Simulation summary

compound & system & theory & remark & result \\
\hline
free pair of neutral silver and tin atoms & unrestricted formalism, lowest electronic state obtained & scalar-relativistic r2SCAN & - & net number of unpaired spins at a separation of 1.5 Å 3; net number of unpaired spins at a separation of 1.6 Å 3; net number of unpaired spins at a separation of 1.8 Å 1; net number of unpaired spins at a separation of 2 Å 1; net number of unpaired spins at a separation of 2.2 Å 1; net number of unpaired spins at a separation of 2.4 Å 1 \\
free pair of neutral germanium and silver atoms & unrestricted formalism, lowest electronic state obtained & scalar-relativistic LDA & unlike r2SCAN's & net number of unpaired spins at a separation of 1.4 Å 1; net number of unpaired spins at a separation of 1.5 Å 1 \\
free pair of neutral neon and lanthanum atoms & unrestricted formalism, lowest electronic state obtained & scalar-relativistic r2SCAN & - & net number of unpaired spins at a separation of 0.5 Å 3; net number of unpaired spins at a separation of 0.6 Å 3; net number of unpaired spins at a separation of 0.7 Å 1; net number of unpaired spins at a separation of 1.8 Å 1; net number of unpaired spins at a separation of 2.8 Å 3; net number of unpaired spins at a separation of 3 Å 3 \\
free pair of neutral cadmium and xenon atoms & unrestricted formalism, lowest electronic state obtained & scalar-relativistic LDA & unlike r2SCAN's & net number of unpaired spins at a separation of 0.6 Å 4 \\
free pair of neutral germanium and bismuth atoms & unrestricted formalism, lowest electronic state obtained & scalar-relativistic r2SCAN & - & net number of unpaired spins at a separation of 0.35 Å 1; net number of unpaired spins at a separation of 0.4 Å 3; net number of unpaired spins at a separation of 0.45 Å 3; net number of unpaired spins at a separation of 0.5 Å 3; net number of unpaired spins at a separation of 0.6 Å 3; net number of unpaired spins at a separation of 0.7 Å 1 \\
free pair of neutral boron and xenon atoms & unrestricted formalism, lowest electronic state obtained & scalar-relativistic r2SCAN & - & net number of unpaired spins at a separation of 0.15 Å 3; net number of unpaired spins at a separation of 0.2 Å 1; net number of unpaired spins at a separation of 0.25 Å 1; net number of unpaired spins at a separation of 0.3 Å 1; net number of unpaired spins at a separation of 0.35 Å 3; net number of unpaired spins at a separation of 0.4 Å 3 \\
free pair of neutral oxygen and gallium atoms & unrestricted formalism, lowest electronic state obtained & scalar-relativistic r2SCAN & - & net number of unpaired spins at a separation of 0.125 Å 1; net number of unpaired spins at a separation of 0.15 Å 1; net number of unpaired spins at a separation of 0.2 Å 1; net number of unpaired spins at a separation of 0.25 Å 1; net number of unpaired spins at a separation of 0.3 Å 1; net number of unpaired spins at a separation of 0.35 Å 1 \\
an isolated pair of neutral Zn and Lu atoms & lowest electronic state found, spin-unrestricted & scalar-relativistic r2SCAN & - & net number of unpaired spins at a separation of 1.4 Å 3; net number of unpaired spins at a separation of 1.5 Å 3; net number of unpaired spins at a separation of 1.6 Å 3; net number of unpaired spins at a separation of 1.8 Å 3; net number of unpaired spins at a separation of 2 Å 3; net number of unpaired spins at a separation of 2.6 Å 1 \\
an isolated pair of neutral Rh and Pd atoms & lowest electronic state found, spin-unrestricted & scalar-relativistic r2SCAN & - & net number of unpaired spins at a separation of 1.2 Å 3; net number of unpaired spins at a separation of 1.3 Å 3; net number of unpaired spins at a separation of 1.4 Å 3; net number of unpaired spins at a separation of 1.5 Å 3; net number of unpaired spins at a separation of 1.6 Å 3; net number of unpaired spins at a separation of 1.8 Å 3 \\
free pair of neutral iodine and cesium atoms & unrestricted formalism, lowest electronic state obtained & scalar-relativistic Hartree-Fock & unlike r2SCAN's & net number of unpaired spins at a separation of 0.6 Å 4; net number of unpaired spins at a separation of 0.8 Å 6 \\
free pair of neutral zinc and lanthanum atoms & unrestricted formalism, lowest electronic state obtained & scalar-relativistic r2SCAN & - & net number of unpaired spins at a separation of 2.2 Å 3; net number of unpaired spins at a separation of 2.4 Å 3; net number of unpaired spins at a separation of 2.6 Å 3 \\
free pair of neutral rhodium and antimony atoms & unrestricted formalism, lowest electronic state obtained & scalar-relativistic Hartree-Fock & unlike r2SCAN's & net number of unpaired spins at a separation of 0.45 Å 4; net number of unpaired spins at a separation of 0.5 Å 6; net number of unpaired spins at a separation of 0.6 Å 2; net number of unpaired spins at a separation of 1.5 Å 2; net number of unpaired spins at a separation of 1.6 Å 2; net number of unpaired spins at a separation of 1.8 Å 4 \\